Calculations on an ordered monolayer of the thiol C2H6S (R-SH → RS* + H*, R = ethyl, H* on a surface anion) on clean (111) facet of Cu2O (3.23 molecules per nm², 1 per cell) with rev-vdW-DF2 (remark: a non-stoichiometric surface may be more stable; includes a rearrangement of the surface) yield a ⟨N_bonds⟩ (molecule–surface) of 2 per molecule and a mean d(S_mol–Cu_surf) of 2.17 Å.
With rev-vdW-DF2, we obtain for an ordered monolayer of the thiol C6H6S (R-SH → RS* + ½ H2, R = phenyl) on clean copper (111) surface (5.21 molecules per nm², 2 per cell) (remark: without the metal adatoms that real thiolates bind) a ⟨N_bonds⟩ (molecule–surface) of 3 per molecule and a mean d(S_mol–Cu_surf) of 2.32 Å.
Calculations on an ordered monolayer of the phosphonic acid C6H7O3P (R-PO(OH)2 → RPO3H* + ½ H2, R = phenyl) on clean tantalum (110) surface (5.21 molecules per nm², 2 per cell) with rev-vdW-DF2 (remark: a proton has passed between the heads, so the equation gives their average form) yield a ⟨N_bonds⟩ (molecule–surface) of 3 per molecule and a mean d(O_mol–Ta_surf) of 2.23 Å.
With rev-vdW-DF2, we obtain for an ordered monolayer of the carboxylic acid C7H6O2 (R-COOH → RCOO* + ½ H2, R = phenyl) on bare TiN(100) (3.74 molecules per nm², 1 per cell) a ⟨N_bonds⟩ (molecule–surface) of 2 per molecule and a mean d(O_mol–Ti_surf) of 2.07 Å.
Calculations on an ordered monolayer of the amine C6H7N (R-NH2 → RNH2*, R = phenyl) on clean molybdenum (110) surface (3.58 molecules per nm², 1 per cell) with rev-vdW-DF2 yield a ⟨N_bonds⟩ (molecule–surface) of 6 per molecule, a bond distance between the adsorbate N and the surface Mo of 2.22 Å and a mean d(C_mol–Mo_surf) of 2.41 Å.
Calculations on an ordered monolayer of the phosphonic acid C2H7O3P (R-PO(OH)2 → RPO3H* + H*, R = ethyl, H* on a surface anion) on adsorbate-free monoclinic HfO2(-111) surface (4.58 molecules per nm², 2 per cell) with rev-vdW-DF2 (remark: a proton has passed between the heads, so the equation gives their average form) yield a ⟨N_bonds⟩ (molecule–surface) of 1.5 per molecule and a mean d(O_mol–Hf_surf) of 2.16 Å.
With rev-vdW-DF2, we obtain for an ordered monolayer of the phosphonic acid C6H7O3P (R-PO(OH)2 → RPO3H* + H*, R = phenyl, H* on a surface anion) on bare monoclinic ZrO2(-111) (2.25 molecules per nm², 1 per cell) (remark: protons moved, so the layer isn't quite the equation's product) a ⟨N_bonds⟩ (molecule–surface) of 3 per molecule and a mean d(O_mol–Zr_surf) of 2.19 Å.
With rev-vdW-DF2, we obtain for an ordered monolayer of the carboxylic acid C7H6O2 (R-COOH → RCOO* + ½ H2, R = phenyl) on clean cobalt (0001) surface (3.17 molecules per nm², 1 per cell) a ⟨N_bonds⟩ (molecule–surface) of 2 per molecule and a mean d(O_mol–Co_surf) of 1.96 Å.